G0W0 from r²SCAN + r²SCAN relaxation energies run on AlGa3P4 [P-43m], Pt-on-Ga substitution, alloy with ordered site occupancies (remark: spin-orbit coupling matters here, and is left out; less sure for a partly filled d or f shell; a charge may not be stable; a doubtful quasiparticle; not converged with the cell's size; not checked against measurements) finished: transition level above valence band (+2/+1) = 0.14 eV
DD-RSH-CAM run on AlGaSb2 [P-4m2], Re-on-Al substitution, alloy with ordered site occupancies (remark: spin-orbit coupling matters here, and is left out; less sure for a partly filled d or f shell) finished: transition level above valence band (+1/0) = 0.14 eV, transition level below conduction band (+1/0) = 1.02 eV
r²SCAN run on 4H-carborundum, Mg-on-Si substitution paired with a Mg-on-Si substitution, most stable configuration of each charge state (remark: the spin is unsure; not checked against measurements) finished: transition level above valence band (+1/0) = 0.11 eV, pressure coefficient of the transition level's height above the valence band (+1/0) = -1 meV/GPa, pressure coefficient of the transition level's depth below the conduction band (+1/0) = 3 meV/GPa
DD-RSH-CAM run on luzonite AlGa3As4, Re-on-Ga substitution, alloy with ordered site occupancies (remark: spin-orbit coupling matters here, and is left out; less sure for a partly filled d or f shell; a charge may not be stable) finished: transition level above valence band (+2/+1) = 0.02 eV, transition level below conduction band (+2/+1) = 1.88 eV
HSE run on alpha-aluminum(III) oxide [R-3c], Zr-on-Al substitution, M_tot = 1 μ_B at q = 0, M_tot = 2 μ_B at q = -1 finished: transition level above valence band (0/-1) = 7.37 eV, transition level below conduction band (0/-1) = 0.75 eV
r²SCAN with HSE06 band edges + a polaron self-interaction correction run on Al7ScN8 [Cm], Ba-on-Al substitution, ordered alloy, Wyckoff position 2a, coordinated by 4 N at an average distance of 1.91 Å (remark: the host's gap may be too narrow; this method missed its lab check) finished: transition level above valence band (0/-1) = 1.66 eV, transition level below conduction band (0/-1) = 3.69 eV
G0W0 from r²SCAN + r²SCAN relaxation energies run on zinc blende gallium monophosphide, I-on-P substitution (remark: a charge may not be stable; not converged with the cell's size; not checked against measurements) finished: transition level above valence band (+2/+1) = 1.81 eV, transition level above valence band (+1/0) = 1.88 eV
PBEsol on r²SCAN geometries run on manganese interstitial in amorphous Si3N4, energetically preferred site of each cell, arithmetic mean over cells (remark: not checked against measurements; a learned potential made the glass; the guest binds to a flaw of the glass in some cells; charge or spin leaves the guest in some cells; this method may prefer other sites; inside a band) finished: transition level above valence band (+3/+2) = -0.14 eV
r²SCAN run on alpha-quartz silicon(IV) oxide [P3221], K interstitial paired with a C-on-O substitution, μ_tot(q = +2) = 1 μB, μ_tot(q = +1) = 2 μB, q = +1 in a metastable atomic configuration (remark: it has rearranged away from the named sites; this method missed its lab check) finished: transition level above valence band (+2/+1) = 0.80 eV, transition level below conduction band (+2/+1) = 5.81 eV
DD-PBE0 on r²SCAN geometries run on silver interstitial in amorphous AlN, energetically preferred site of each cell, arithmetic mean over cells (remark: not checked against measurements; a learned potential made the glass) finished: transition level above valence band (+1/-1) = 2.74 eV
r²SCAN+rVV10 with HSE06 band edges + a polaron self-interaction correction run on rhombohedral dibismuth triselenide, Cu-on-Bi substitution (remark: spin-orbit coupling matters here, and is left out; less sure for a partly filled d or f shell; this method missed its lab check) finished: transition level above valence band (-1/-2) = 0.15 eV, transition level below conduction band (-1/-2) = 0.66 eV
HSE run on zinc atom replacing selenium in a free-standing 2H-WSe2 monolayer (remark: such values missed their lab check) finished: transition level above valence band (-1/-2) = 2.47 eV, transition level below conduction band (-1/-2) = -0.39 eV, transition level relative to the vacuum level (-1/-2) = -3.00 eV
DD-RSH-CAM run on ZnMgSe2 [P-4m2], H-on-Se substitution, alloy with ordered site occupancies (remark: this method missed its lab check) finished: transition level above valence band (+1/-1) = 2.97 eV, transition level below conduction band (+1/-1) = 0.79 eV
HSEsol run on sinoite (disilicon dinitride oxide), H interstitial paired with an Al-on-Si substitution, most stable configuration of each charge state (remark: one charge would lose its carrier to a band; not checked against measurements) finished: transition level above valence band (+1/0) = -0.01 eV, pressure coefficient of the transition level's height above the valence band (+1/0) = 14 meV/GPa, pressure coefficient of the transition level's depth below the conduction band (+1/0) = 45 meV/GPa
dielectric-dependent range-separated hybrid r²SCAN run on lead atom replacing molybdenum in a free-standing 2H-MoS2 monolayer (remark: such values missed their lab check) finished: transition level above valence band (-1/-2) = 2.41 eV, transition level below conduction band (-1/-2) = 0.34 eV, transition level relative to the vacuum level (-1/-2) = -4.25 eV
HSE run on carbon (C) [Fd-3m], substitutional O impurity paired with a substitutional Be impurity, most stable configuration of each charge state finished: transition level above valence band (-1/-2) = 4.60 eV, pressure coefficient of the transition level's height above the valence band (-1/-2) = 4 meV/GPa, pressure coefficient of the transition level's depth below the conduction band (-1/-2) = 1 meV/GPa
HSE06 on r²SCAN geometries run on interstitial Sb in amorphous BN with sp²-hybridized bonding, energetically preferred site of each cell, arithmetic mean over cells (remark: not checked against measurements; the glass is a bond-switching model) finished: transition level above valence band (+3/+2) = 0.25 eV
G0W0 from r²SCAN + r²SCAN relaxation energies run on cubic lanthanum sesquioxide, Pd-on-La substitution, lattice site of multiplicity 8 and Wyckoff letter a, bonded to 6 O, bond lengths averaging 2.45 Å (remark: less sure for a partly filled d or f shell; r2SCAN misplaces the host's 4f levels; the host's gap may be too narrow; not converged with the cell's size; not checked against measurements) finished: transition level above valence band (+2/+1) = 0.39 eV
DD-RSH-CAM run on GeAsSe [Pnna], Bi-on-Se substitution (remark: spin-orbit coupling matters here, and is left out; this method missed its lab check) finished: transition level above valence band (+1/0) = 0.89 eV, transition level below conduction band (+1/0) = 1.57 eV, transition level above valence band (0/-1) = 1.57 eV, transition level below conduction band (0/-1) = 0.89 eV
DD-r²SCAN run on B1 magnesium monoxide, Zr-on-Mg substitution, M_tot = 1 μ_B at q = +1, M_tot = 2 μ_B at q = 0 finished: transition level above valence band (+1/0) = 6.98 eV, transition level below conduction band (+1/0) = 1.65 eV
HISS run on zinc blende gallium monoarsenide, C interstitial, μ_tot(q = +1) = 1 μB, μ_tot(q = 0) = 2 μB, q = +1 in a metastable atomic configuration (remark: the spin is unsure; this method missed its lab check) finished: transition level above valence band (+1/0) = 0.26 eV, transition level below conduction band (+1/0) = 1.46 eV
r²SCAN+rVV10 with HSE06 band edges run on Al2SbAs [P-4m2], C interstitial, alloy with ordered site occupancies (remark: a lower state may be missing; spin-orbit coupling matters here, and is left out) finished: transition level above valence band (+1/0) = 0.27 eV, transition level below conduction band (+1/0) = 1.06 eV, transition level above valence band (0/-1) = 0.99 eV, transition level below conduction band (0/-1) = 0.34 eV
r²SCAN+rVV10 on r²SCAN geometries run on extra Ag atom in PSG with P:Si = 1:8, energetically preferred site of each cell, arithmetic mean over cells (remark: not checked against measurements; the glass is a bond-switching model) finished: transition level above valence band (+1/-1) = 4.06 eV
r²SCAN with HSE06 band edges run on MgZn3Se4 [P-43m], Sb on Mg's site, an ordered alloy (remark: the host's gap may be too narrow) finished: transition level above valence band (+2/+1) = 0.56 eV, transition level below conduction band (+2/+1) = 2.07 eV, transition level above valence band (+1/0) = 2.07 eV, transition level below conduction band (+1/0) = 0.57 eV, transition level above valence band (0/-1) = 2.51 eV, transition level below conduction band (0/-1) = 0.13 eV
HSE run on zinc blende boron nitride, native N interstitial, M_tot = 2 μ_B at q = +1, M_tot = 1 μ_B at q = 0 finished: transition level above valence band (+1/0) = 1.76 eV, transition level below conduction band (+1/0) = 4.03 eV
HSE run on wurtzite zinc monoxide, O vacancy paired with a Mg-on-Zn substitution, M_tot = 0 μ_B at q = +2, M_tot = 1 μ_B at q = +1 (remark: one charge is never the lowest (negative U); the pair isn't bound at some charges) finished: transition level above valence band (+2/+1) = 2.05 eV, transition level below conduction band (+2/+1) = 0.49 eV
r²SCAN run on monoclinic hafnium(IV) oxide, Sr-on-Hf substitution paired with a S-on-O substitution, most stable configuration of each charge state (remark: its two charges lie on unlike sites or axes; not checked against measurements) finished: transition level above valence band (+2/0) = 1.27 eV, pressure coefficient of the transition level's height above the valence band (+2/0) = -9 meV/GPa, pressure coefficient of the transition level's depth below the conduction band (+2/0) = 15 meV/GPa
r²SCAN with HSE06 band edges run on zircon-type hafnium(IV) silicate, Pt interstitial (remark: a lower state may be missing; spin-orbit coupling matters here, and is left out; less sure for a partly filled d or f shell; the host's gap may be too narrow) finished: transition level above valence band (0/-2) = 5.05 eV, transition level below conduction band (0/-2) = 2.19 eV, transition level above valence band (-2/-4) = 6.53 eV, transition level below conduction band (-2/-4) = 0.72 eV
r²SCAN+rVV10 with HSE06 band edges run on CdMg3Te4 [P-43m], Cr-on-Cd substitution, alloy with ordered site occupancies (remark: spin-orbit coupling matters here, and is left out; less sure for a partly filled d or f shell; the host's gap may be too narrow; this method missed its lab check) finished: transition level above valence band (+1/0) = 0.66 eV, transition level below conduction band (+1/0) = 2.09 eV, transition level above valence band (0/-1) = 1.85 eV, transition level below conduction band (0/-1) = 0.91 eV
HSE run on ZnMgO2 [Pmc21], Ir-on-Zn substitution, alloy with ordered site occupancies (remark: spin-orbit coupling matters here, and is left out; less sure for a partly filled d or f shell; a charge may not be stable; the host's gap may be too narrow) finished: transition level above valence band (0/-1) = 3.82 eV, transition level below conduction band (0/-1) = 0.04 eV
HSE run on monoclinic ZrO2 [P21/c], N on O's site, on the O site with 3 Zr neighbours at a mean 2.09 Å, net spin 1 μB at charge +2 and 0 μB at charge +1, in a metastable form at charge +2 (remark: one charge is never the lowest (negative U)) finished: transition level above valence band (+2/+1) = 1.68 eV, transition level below conduction band (+2/+1) = 3.61 eV
HSE run on HfZrO4 [Cmmm], Pd on Zr's site (remark: less sure for a partly filled d or f shell; the host's gap may be too narrow) finished: transition level above valence band (-2/-3) = 4.18 eV, transition level below conduction band (-2/-3) = 1.18 eV, transition level above valence band (-3/-4) = 4.60 eV, transition level below conduction band (-3/-4) = 0.75 eV